First-principles data

r2SCAN+rVV10//rev-vdW-DF2 run on C2H6(ads) → 2 CH3(ads) on Ru(10-15) (remark: the same calculation in rev-vdW-DF2 missed its lab check) finished: intrinsic activation energy of the surface step, from the adsorbed reactant = 1.55 eV, transition-state energy relative to the gas-phase reactant = 0.90 eV
r2SCAN+rVV10//rev-vdW-DF2 run on reaction Mo(CH2CHCH2)Cp(CO)2* → Mo(cyclo[CCHCHCHCH])(CH2CHCH2)(CO)2* + H* on Mo(110) precovered with 4.6 H per nm², A = 1.75 nm² (remark: the same calculation in rev-vdW-DF2 missed its lab check on clean surfaces' barriers; a bond is so stretched that an adsorbate may be little more than its pieces; an adsorbed state may be short-lived; the barrier may be far too high, as the path may not begin at the reactant's lowest pose) finished: intrinsic activation energy of the surface step, from the adsorbed reactant = 1.14 eV
optB88-vdW//rev-vdW-DF2 run on SiBr2I(a) → SiBrI(a) + Br(a) on the Si-terminated (111) face of TiSi2, Strukturbericht C54 (remark: the same calculation in rev-vdW-DF2 missed its lab check) finished: intrinsic activation energy of the surface step, from the adsorbed reactant = 0.16 eV
optB88-vdW//rev-vdW-DF2 run on elementary step MoO2(NH2)* → MoO2* + NH2* on the Mo/N termination of β-Mo2N(001) (remark: the same calculation in rev-vdW-DF2 missed its lab check) finished: intrinsic activation energy of the surface step, from the adsorbed reactant = 0.63 eV
r2SCAN+rVV10//rev-vdW-DF2 run on surface reaction SiCl2* → SiCl* + Cl* on the Ni-terminated δ-Ni2Si(100) surface (axes b < a < c) (remark: the same calculation in rev-vdW-DF2 missed its lab check) finished: intrinsic activation energy of the surface step, from the adsorbed reactant = 0.17 eV, transition-state energy relative to the gas-phase reactant = -3.04 eV
optB88-vdW//rev-vdW-DF2 run on reaction Al(EtCp)I2* → Al(EtCp)I* + I* on Al/Ir-terminated IrAl(110) (remark: the same calculation in rev-vdW-DF2 missed its lab check; the barrier may be too low, as DFT didn't follow the whole path; the barrier may be far too high, as the path may not begin at the reactant's lowest pose) finished: intrinsic activation energy of the surface step, from the adsorbed reactant = 0.42 eV, transition-state energy relative to the gas-phase reactant = -3.03 eV
RPBE//rev-vdW-DF2 run on CHCHCCHO* → CHCHCCO* + H* on Cu(111) finished: intrinsic activation energy of the surface step, from the adsorbed reactant = 0.87 eV
r2SCAN+rVV10//rev-vdW-DF2 run on NH3* → NH2* + H* on Co(0001) (remark: the same calculation in rev-vdW-DF2 missed its lab check) finished: intrinsic activation energy of the surface step, from the adsorbed reactant = 1.14 eV, transition-state energy relative to the gas-phase reactant = 0.16 eV
rev-vdW-DF2 run on CH2CHC* → CHCHC* + H* on Ni(111) (remark: this method missed its lab check) finished: intrinsic activation energy of the surface step, from the adsorbed reactant = 0.52 eV
r2SCAN+rVV10//rev-vdW-DF2 run on CHCHC* dissociation into CHC* and CH* on I-precovered Rh(111) (4.0 I/nm²), A = 1.01 nm² (remark: the same calculation in rev-vdW-DF2 missed its lab check on clean surfaces' barriers; the slab's lower magnetic state isn't used) finished: intrinsic activation energy of the surface step, from the adsorbed reactant = 1.28 eV, reverse barrier referenced to the products adsorbed separately = 0.99 eV, transition-state destabilisation relative to the clean surface, both energies referenced to the gas (positive = less stable) = 0.73 eV
rev-vdW-DF2 run on breakdown of CHNH already adsorbed on Al/Ni-terminated NiAl(110) into CH* and NH* (remark: this method missed its lab check) finished: intrinsic activation energy of the surface step, from the adsorbed reactant = 0.88 eV
rev-vdW-DF2 run on CH3C(ads) → CH2C(ads) + H(ads) on Si-terminated IrSi(011) (axes b < a < c) (remark: this method missed its lab check) finished: intrinsic activation energy of the surface step, from the adsorbed reactant = 0.69 eV
RPBE//rev-vdW-DF2 run on CH2C(C)OH* → CHC(C)OH* + H* on Ir(211) finished: intrinsic activation energy of the surface step, from the adsorbed reactant = 0.03 eV
rev-vdW-DF2 run on reaction Al(C2H5)3* → Al(C2H5)2* + C2H5* on Al-terminated RuAl(100) precovered with 4.7 C2H5 per nm², A = 1.07 nm² (remark: this method missed its lab check on clean surfaces' barriers; the barrier may be too high, as the path starts above the reactants' lowest state; the layer rearranges into a higher form than its reference, and a lower one may exist) finished: intrinsic activation energy of the surface step, from the adsorbed reactant = 1.59 eV, transition-state energy relative to the gas-phase reactant = 0.90 eV
rev-vdW-DF2 run on elementary step AlFI2* → AlFI* + I* at the Al/Co-terminated (110) surface of CoAl (remark: this method missed its lab check; an adsorbate has partly split) finished: intrinsic activation energy of the surface step, from the adsorbed reactant = 0.17 eV
optB88-vdW//rev-vdW-DF2 run on dissociation of CHNH2* into CHNH* and H* on the Si-terminated HfSi(210) surface (lattice parameters b < c < a) (remark: the same calculation in rev-vdW-DF2 missed its lab check) finished: intrinsic activation energy of the surface step, from the adsorbed reactant = 1.42 eV
rev-vdW-DF2 run on reaction C6H6* → cyclo[CCHCHCHCHCH]* + H* on Si-terminated hexagonal MoSi2(10-11) (remark: this method missed its lab check) finished: intrinsic activation energy of the surface step, from the adsorbed reactant = 1.02 eV, transition-state energy relative to the gas-phase reactant = 0.52 eV
optB88-vdW//rev-vdW-DF2 run on breakdown of Ti(CH2)Cl3 already adsorbed on N/Ti-terminated TiN(100) into TiCl3* and CH2* (remark: the same calculation in rev-vdW-DF2 missed its lab check; an earlier saddle may be higher) finished: intrinsic activation energy of the surface step, from the adsorbed reactant = 2.04 eV
rev-vdW-DF2 run on the reaction AlH* → Al* + H* on Al-terminated Al3Ti(110) (remark: this method missed its lab check) finished: intrinsic activation energy of the surface step, from the adsorbed reactant = 0.65 eV
rev-vdW-DF2 run on reaction SiClI3* → SiClI2* + I* on Si-terminated ZrSi2(021) (axes c < a < b) (remark: this method missed its lab check; the path may rise further; only an estimate, as no saddle converged; the top lies below the separated reactants or products) finished: intrinsic activation energy of the surface step, from the adsorbed reactant = -0.01 eV, transition-state energy relative to the gas-phase reactant = -0.93 eV
optB88-vdW//rev-vdW-DF2 run on reaction Rh(acac)* → Rh* + acac* on Al/Rh-terminated RhAl(110), acac: acetylacetonate (remark: the same calculation in rev-vdW-DF2 missed its lab check; an earlier saddle may be higher) finished: intrinsic activation energy of the surface step, from the adsorbed reactant = 1.03 eV
r2SCAN+rVV10//rev-vdW-DF2 run on the reaction Al(CH3CH(CH2)CH3)Cl* → AlCl* + CH3CH(CH2)CH3* on Al-terminated γ-TiAl(110) (remark: the same calculation in rev-vdW-DF2 missed its lab check; the slab's lower magnetic state isn't used; the top lies below the separated reactants or products) finished: intrinsic activation energy of the surface step, from the adsorbed reactant = 0.41 eV
RPBE//rev-vdW-DF2 run on cyclo[CH(SiI3)CHCHCHCH]* ⟶ (Cp)* + SiI3* on NiSi2(111) with Si termination (remark: a lower path, on which other bonds change too, may exist) finished: intrinsic activation energy of the surface step, from the adsorbed reactant = 1.33 eV, transition-state energy relative to the gas-phase reactant = 1.21 eV
optB88-vdW//rev-vdW-DF2 run on bond scission in Si3H8* to give SiH3SiH2* and SiH3* on NiSi(010) with a mixed Ni–Si termination (axis convention b < a < c) (remark: the same calculation in rev-vdW-DF2 missed its lab check; an adsorbate has partly split) finished: intrinsic activation energy of the surface step, from the adsorbed reactant = 0.93 eV
r2SCAN+rVV10//rev-vdW-DF2 run on elementary step CH3CCH* → CH2CCH* + H* at the Al/Sc-terminated (111) surface of Al3Sc (remark: the same calculation in rev-vdW-DF2 missed its lab check) finished: intrinsic activation energy of the surface step, from the adsorbed reactant = 1.07 eV, transition-state energy relative to the gas-phase reactant = -1.30 eV
optB88-vdW//rev-vdW-DF2 run on the reaction CHOH* → HCO* + H* on Ru/Si-terminated CsCl-type RuSi(110) (remark: the same calculation in rev-vdW-DF2 missed its lab check) finished: intrinsic activation energy of the surface step, from the adsorbed reactant = 0.54 eV
RPBE//rev-vdW-DF2 run on PF* → F* + P* on Co/Si-terminated CoSi(100) finished: intrinsic activation energy of the surface step, from the adsorbed reactant = 0.31 eV
r2SCAN+rVV10//rev-vdW-DF2 run on SiBr3Cl_ads → SiBr3_ads + Cl_ads on silicon-terminated TaSi2(10-12) (remark: the same calculation in rev-vdW-DF2 missed its lab check; only an estimate, as no saddle converged) finished: intrinsic activation energy of the surface step, from the adsorbed reactant = 0.76 eV, transition-state energy relative to the gas-phase reactant = 0.24 eV
r2SCAN+rVV10//rev-vdW-DF2 run on the reaction SiF3* → SiF2* + F* on Si-terminated PtSi(011) (axes b < a < c) (remark: the same calculation in rev-vdW-DF2 missed its lab check) finished: intrinsic activation energy of the surface step, from the adsorbed reactant = 0.74 eV